Simulation summary

At the r²SCAN level, Ca3YIn4 [P4/mmm, tetragonal] shows a main component Vzz of the EFG tensor at Y of 2.83 ×10²¹ V/m² and an Y-site field-gradient asymmetry parameter of 0.00.

At the r²SCAN level, Fe2Co3Zn [Cmmm, orthorhombic] shows a main component Vzz of the EFG tensor at Fe of -1.46 ×10²¹ V/m², a Fe-site field-gradient asymmetry parameter of 0.81, a main component Vzz of the EFG tensor at Zn of 1.71 ×10²¹ V/m², a Zn-site field-gradient asymmetry parameter of 0.24, an absolute value of eQV_zz/h at the zinc nucleus of 5.05 MHz and a max. NQR freq. (Zn) of 1.50 MHz.

According to r²SCAN+rVV10, SrSnCl4 [I-4m2, tetragonal] has a main component Vzz of the EFG tensor at Sr of 0.35 ×10²¹ V/m², a Sr-site field-gradient asymmetry parameter of 0.00, an absolute value of eQV_zz/h at the strontium nucleus of 2.60 MHz, a max. NQR freq. (Sr) of 0.433 MHz, a main component Vzz of the EFG tensor at Sn of -0.93 ×10²¹ V/m² and a Sn-site field-gradient asymmetry parameter of 0.00.

At the r²SCAN level, BaPd2SnSb [P4/nmm, tetragonal] shows a main component Vzz of the EFG tensor at Sb of -24.3 ×10²¹ V/m², a Sb-site field-gradient asymmetry parameter of 0.00, an absolute value of eQV_zz/h at the antimony nucleus of 319 MHz and a max. NQR freq. (Sb) of 95.8 MHz.

At the r²SCAN+U level, FeHf(SO4)3 [Cc, monoclinic] shows a main component Vzz of the EFG tensor at Fe of 20.5 ×10²¹ V/m², a Fe-site field-gradient asymmetry parameter of 0.16, a main component Vzz of the EFG tensor at Hf of -1.84 ×10²¹ V/m², a Hf-site field-gradient asymmetry parameter of 0.26, an absolute value of eQV_zz/h at the hafnium nucleus of 150 MHz and a max. NQR freq. (Hf) of 32.0 MHz.

At the r²SCAN+rVV10 level, Ba2CeCu2Se5 [C2/m] shows a main component Vzz of the EFG tensor at Ba of 4.88 ×10²¹ V/m², a Ba-site field-gradient asymmetry parameter of 0.69, an absolute value of eQV_zz/h at the barium nucleus of 27.8 MHz, a max. NQR freq. (Ba) of 15.0 MHz, a main component Vzz of the EFG tensor at Cu of 1.34 ×10²¹ V/m² and a Cu-site field-gradient asymmetry parameter of 0.08.

According to r²SCAN+U, Sr2CuO2F2 [I4/mmm, tetragonal] has a main component Vzz of the EFG tensor at Sr of -7.70 ×10²¹ V/m², a Sr-site field-gradient asymmetry parameter of 0.00, an absolute value of eQV_zz/h at the strontium nucleus of 56.8 MHz, a max. NQR freq. (Sr) of 9.46 MHz, a main component Vzz of the EFG tensor at Cu of -7.03 ×10²¹ V/m² and a Cu-site field-gradient asymmetry parameter of 0.00.

According to r²SCAN, Sr2AsN2 [C2/m, monoclinic] has a main component Vzz of the EFG tensor at Sr of 5.16 ×10²¹ V/m², a Sr-site field-gradient asymmetry parameter of 0.67, an absolute value of eQV_zz/h at the strontium nucleus of 38.0 MHz, a max. NQR freq. (Sr) of 6.11 MHz, a main component Vzz of the EFG tensor at As of 8.73 ×10²¹ V/m² and an As-site field-gradient asymmetry parameter of 0.11.